DFT results

## monoclinic Zn2Cd3MgO6 in #8, neutral antisite cadmium on the zinc sublattice (site 1 of 2), 24 atoms per supercell, pure elements as reference
SevenNet-0+D3(BJ) (machine-learned potential) results
formation energy: 1.1 eV